Calculated properties

[r2SCAN-D4//ωB97X-D3(BJ)] gas-phase reaction Ru(dmpd)2 + Si(OH)4 → Ru(OSi(OH)3)(dmpd) + Hdmpd, second reactant: a molecular model of a silanol, in a model with no Si-H; surface modeled: silica; Hdmpd: 2,4-dimethyl-1,3-pentadiene, dmpd: 2,4-dimethylpentadienyl (remark: not checked against measurements; the new group bends back onto the metal, which a surface may not allow): enthalpy change from reactants to products at 298 K = 111.0 kJ mol⁻¹
[PBE0-D3(BJ)] gas-phase reaction Te(OiPr)2 → TeH(OiPr) + Me2CO (remark: not checked against measurements): enthalpy of activation at 298 K (one step) = 167.0 kJ mol⁻¹, entropy of activation at 298 K and 1 bar (one step) = 6 J/(mol K)
[PBEsol on HSE06 geometries] α-Al2O3 (#167), O self-interstitial complexed with the O self-interstitial, charge -1, spin 1/2, about C1 symmetry, nucleus: Al with 6 O at 1.84 to 2.04 Å, 1.85 Å from the atom with the most spin (remark: this charge is never the stable one; the isotropic part lacks core polarization): isotropic hyperfine parameter a for ²⁷Al = -22.2 MHz, ²⁷Al dipolar hyperfine coupling b (A∥ = a_iso + 2b) = -1.00 MHz
[HSE06-D3(BJ)//r2SCAN+rVV10] amorphous SiO2 with 4.1 OH per nm², dimethylbis(methylcyclopentadienyl)hafnium adsorbed on a full inhibitor layer of bis(dimethylamino)dimethylsilane (bound by SiMe2(NMe2)2 + H* → SiC4H12N* + C2H7N; 2.1 per nm²), 1.45 nm² cell (remark: not checked against measurements; one patch of a glass that a learned potential made; the slab has a lower form): adsorption energy for molecular (undissociated) adsorption, negative if favorable = -0.97 eV
[rev-vdW-DF2] reaction CH3NCH2* + O* → CH3NCH* + OH* on the Cu(111) surface (remark: not checked against measurements): energy change of the surface reaction, each species adsorbed on its own = -0.19 eV
[r2SCAN+rVV10] single Ru adatom on free-standing monolayer h-BN with one B monovacancy under 2% biaxial tensile strain, at the site where it adsorbs (remark: this method missed its lab check): distance of the atom from the monolayer mid-plane = 1.11 angstrom
[r2SCAN on r2SCAN+rVV10 geometries] hydroxylated (-111) surface of monoclinic HfO2 with 2.3 terminal and 2.3 bridging OH groups per nm², surface O atom (bonded to 3 Hf, and to Al of the adsorbate; 1.3 Å below the adsorbate-free surface's top heavy atom) beside intact adsorbed AlMe2(OiPr), coverage 0.76 × 10¹⁴ cm⁻²: Bader charge on O in the ground state = -1.43 e, Bader charge of O with the core hole (hole charge included) = -0.87 e
[harmonic transition-state theory on RPBE//rev-vdW-DF2] O atom transfer from adsorbed CH3CH(O)CHN(CH2)CH2 to the Si-terminated NiSi2(111) surface, leaving CH3CHCHN(CH2)CH2* (remark: a lower minimum than the products' lies just after the saddle): lg(k_rev/s⁻¹) at 300 °C, site-normalised, unit coverages = 2.2